DFT results

formula & case & theory & remark & result \\
\hline
CH2C(O)CHC(CH)O_ads on rhodium (211) & - & rev-vdW-DF2 & this method missed its lab check & E_f [CH4(g)/H2O(g)/H2(g) reference] 4.75 eV \\
interstitial O in a non-crystalline In-Ga-Zn mixed oxide (In:Ga:Zn = 1:4:1 by moles of metal) & at a site where it rests at charge 0 as a peroxide ion, with O bonded to Ga at 1.96 Å, In at 2.28 Å, and O bonded to Ga at 1.97 Å, Ga at 2.11 Å, Fermi level at the conduction band minimum, against ½O2 & DD-PBE0 & a learned potential made the glass; not checked against measurements, and a related check on crystals missed; one site in one model & energy required to form the defect in charge state 0 0.76 eV; energy required to form the defect in charge state -2 -2.26 eV \\
H interstitial near the SiO2/Si(001) interface (model 2) & 0.4 Å into the Si from interface 2, bonded to 2 Si at charge +1, bonded to 1 Si at charge -1, Fermi level at the VBM of Si, against H2 molecules & DFT (r2SCAN) & one site in one model; its depth differs with its charge; not checked against measurements & formation energy of the +1 charge state 0.50 eV \\
cyclo[C(CH3)CH2CH2CHCH] adsorbed on Al/Sc-terminated Al3Sc(111) & - & rev-vdW-DF2 & this method missed its lab check & formation energy referenced to gas-phase CH4 and H2 4.91 eV \\
SiH3 adsorbed on Mo(110) with an F precoverage of 10.7 nm⁻² & A = 1.12 nm² & r²SCAN+rVV10//rev-vdW-DF2 & the same calculation in rev-vdW-DF2 missed its lab check on clean surfaces; the layer rearranges into a higher form than its reference, and a lower one may exist; an adsorbed state may be short-lived; the layer has a lower arrangement that the search missed & formation energy referenced to gas-phase SiH4 and H2 -1.95 eV; change in adsorption energy relative to the clean surface (positive = weaker binding) 0.41 eV \\
adsorbed SiHN(C(CH3)(NCH3))(CH3) on the Si-terminated CoSi2(111) surface & - & RPBE//rev-vdW-DF2 & the same calculation in rev-vdW-DF2 missed its lab check & formation energy ΔE_f with respect to gaseous CH4, NH3, SiH4 and H2 4.56 eV \\
SiF2CH3 on Si-terminated hexagonal MoSi2(10-11) & - & RPBE//rev-vdW-DF2 & the same calculation in rev-vdW-DF2 missed its lab check; some starts fell apart, so it may be short-lived & formation energy ΔE_f with respect to gaseous CH4, SiH4, HF and H2 -2.05 eV \\
water molecule taken up intact or as two OH groups by a loosely packed amorphous InGaZnO4 network of density 5.53 g/cm³ & at a site beside a void where it rests at charge 0 as two hydroxyls, with O bonded to Zn at 1.92 Å, In at 2.13 Å, and O bonded to Zn at 1.89 Å, Zn at 1.93 Å, Fermi level at the conduction band minimum, against water vapour & hybrid DFT (HSE06) & a learned potential made the glass; not checked against measurements, and a related check on crystals missed; without dispersion; one site in one model & energy required to form the defect in charge state 0 -0.82 eV \\
cyclo[C(C(C)(CH3))CHCHC(C)CHCH](ads) on Ru(10-11) & - & r²SCAN+rVV10//rev-vdW-DF2 & the same calculation in rev-vdW-DF2 missed its lab check & formation energy referenced to gas-phase CH4 and H2 8.85 eV \\
CH3CH(CH2)NC(CH3)NC(CH2)CH2 adsorbed on Cu(111) & - & rev-vdW-DF2 & this method missed its lab check & E_f [CH4(g)/NH3(g)/H2(g) reference] 8.39 eV \\
CH2NH2 on Al-terminated RuAl(100) & - & r²SCAN+rVV10//rev-vdW-DF2 & the same calculation in rev-vdW-DF2 missed its lab check & E_f [CH4(g)/NH3(g)/H2(g) reference] 0.32 eV \\
near-interfacial V_O in an amorphous Al2O3/In3GaZn2O8 bilayer, both layers amorphous & z = 5.2 Å into a-In3GaZn2O8 (z = 0 at interface 2), bonding neighbors: 2 In, 2 Zn, E_F = 0 at the a-In3GaZn2O8 VBM, O2 molecules as chemical potential reference & hybrid DFT (HSE06) & one site in one model; not checked against measurements & formation energy of the +1 charge state 1.55 eV; formation energy of the 0 charge state 3.38 eV \\
CH3CHCHC adsorbed on the Co/Si-terminated CoSi(100) surface & - & optB88-vdW//rev-vdW-DF2 & the same calculation in rev-vdW-DF2 missed its lab check & formation energy referenced to gas-phase CH4 and H2 3.70 eV \\
C interstitial near the SiO2/4H-SiC(1-100) interface & 3.9 Å into the 4H-SiC from interface 1, bonded to 1 C + 2 Si at charge +2, bonded to 1 C + 3 Si at charge -2, Fermi level at the VBM of 4H-SiC, against graphite & DFT (r2SCAN) & one site in one model; not checked against measurements & formation energy of the +2 charge state 4.24 eV; formation energy of the +1 charge state 4.71 eV; formation energy of the 0 charge state 5.86 eV; formation energy of the -1 charge state 7.85 eV; formation energy of the -2 charge state 10.33 eV \\
F on O's site in amorphous In-Ga-Zn oxide (In:Ga:Zn = 1:3:2) & at an O site originally bonded to Ga at 1.86 Å, Ga at 1.87 Å, Ga at 2.19 Å, In at 2.30 Å, Fermi level at the conduction band minimum, against ½F2 and ½O2 & HSE06 (relaxed in HSE06) & a learned potential made the glass; not checked against measurements; one site in one model & energy required to form the defect in charge state +1 -0.23 eV \\
CH2C(C)CH2 adsorbed on Mo/N-terminated β-Mo2N(001) & - & RPBE//rev-vdW-DF2 & the same calculation in rev-vdW-DF2 missed its lab check & formation energy referenced to gas-phase CH4 and H2 4.12 eV \\
Al(CH3CH(CH2)CH3)(Me-amd) adsorbed on Al-terminated θ-CuAl2(001) & Me-amd: N,N'-dimethylacetamidinate & r²SCAN+rVV10//rev-vdW-DF2 & the same calculation in rev-vdW-DF2 missed its lab check & formation energy referenced to solid Al and gas-phase CH4, NH3 and H2 5.01 eV \\
dmap adsorbed on Al/Ni-terminated NiAl(110) & dmap: 1-dimethylamino-2-propoxide & optB88-vdW//rev-vdW-DF2 & the same calculation in rev-vdW-DF2 missed its lab check & formation energy ΔE_f with respect to gaseous CH4, H2O, NH3 and H2 2.74 eV \\
CH3NC(CH2)NCH3 on Si-terminated NiSi2(111) & - & r²SCAN+rVV10//rev-vdW-DF2 & the same calculation in rev-vdW-DF2 missed its lab check & E_f [CH4(g)/NH3(g)/H2(g) reference] 4.04 eV \\
SiClF on Si-terminated TaSi2(10-12) & - & r²SCAN+rVV10//rev-vdW-DF2 & the same calculation in rev-vdW-DF2 missed its lab check & formation energy ΔE_f with respect to gaseous HF, SiH4, HCl and H2 -2.58 eV \\
interstitial F in amorphous Ga-Zn oxide (Ga:Zn = 1:5) & at a site where it rests at charge -1 as a fluoride ion, with F bonded to Zn at 1.95 Å, Zn at 2.08 Å, Fermi level at the conduction band minimum, against ½F2 & hybrid DFT (HSE06) & a learned potential made the glass; not checked against measurements; one site in one model & energy required to form the defect in charge state -1 -3.87 eV \\
CCO_ads on iridium (111) & - & rev-vdW-DF2 & this method missed its lab check & E_f [CH4(g)/H2O(g)/H2(g) reference] 2.71 eV \\
SiH2SiH2 on Si-terminated NbSi2(10-12) & - & optB88-vdW//rev-vdW-DF2 & the same calculation in rev-vdW-DF2 missed its lab check; an adsorbate has partly split & formation energy referenced to gas-phase SiH4 and H2 -1.33 eV \\
adsorbed SiF2N(CH3)2 on the Si-terminated (011) facet of IrSi (axes chosen so that b < a < c) & - & RPBE//rev-vdW-DF2 & the same calculation in rev-vdW-DF2 missed its lab check & E_form relative to CH4, NH3, SiH4, HF and H2 gases -1.64 eV \\
SiBr2I adsorbed on Si-terminated Mo5Si3(110) & - & optB88-vdW//rev-vdW-DF2 & the same calculation in rev-vdW-DF2 missed its lab check & formation energy ΔE_f with respect to gaseous HBr, SiH4, HI and H2 -3.82 eV \\
SiC adsorbed on the Si-terminated C54 TiSi2(111) surface & - & RPBE//rev-vdW-DF2 & the same calculation in rev-vdW-DF2 missed its lab check & E_f [CH4(g)/SiH4(g)/H2(g) reference] 1.62 eV \\
interstitial O in amorphous Ga-Zn oxide (Ga:Zn = 5:1) & at a site where it rests at charge 0 as a peroxide ion, with O bonded to Ga at 1.88 Å, Zn at 2.33 Å, and O bonded to Ga at 1.96 Å, Zn at 2.05 Å, Fermi level at the conduction band minimum, against ½O2 & HISS & a learned potential made the glass; not checked against measurements, and a related check on crystals missed; a single hole may be bound too weakly; one site in one model & energy required to form the defect in charge state -1 0.06 eV \\
W(CH3)Br_ads on tungsten (110) & - & rev-vdW-DF2 & this method missed its lab check & formation energy referenced to solid W and gas-phase HBr, CH4 and H2 -1.15 eV \\
substitutional F on the O site in amorphous In-Ga-O (In:Ga = 3:1) & mean over 3 sites with 3 In around the defect's anion, Fermi level at the conduction band minimum, against ½F2 and ½O2 & hybrid DFT (HSE06) & a learned potential made the glass; not checked against measurements; some sites trap no further electrons & energy required to form the defect in charge state +1 -1.43 eV \\